DD-PBE0 on HSE06 geometries run on bixbyite In2O3 in Ia-3, substitutional copper impurity at the indium site, charge +1, spin 3/2, on the In site with 6 O at a mean 2.18 Å, about C1 symmetry, nucleus: In with 5 O at 2.09 to 2.18 Å, 3.49 Å from the atom with the most spin (remark: the ground state is unsure; the isotropic part lacks core polarization) finished: isotropic hyperfine coupling constant a_iso for ¹¹⁵In = -86.0 MHz, b(¹¹⁵In) (A∥ = a + 2b) = 0.93 MHz
PBEsol on HSE06 geometries run on InGaZnO4 in P2/m, Hf on In's site next to interstitial O, Ga and Zn ordered in rows, charge 0, spin 1/2, on the In site with 6 O at a mean 2.19 Å, about Cs symmetry, nucleus: In with 6 O at 2.08 to 2.31 Å, 2.08 Å from the atom with the most spin, mean of 2 alike (remark: this charge is never the stable one; the isotropic part lacks core polarization) finished: isotropic hyperfine coupling constant a_iso for ¹¹⁵In = -88.6 MHz, b(¹¹⁵In) (A∥ = a + 2b) = -1.08 MHz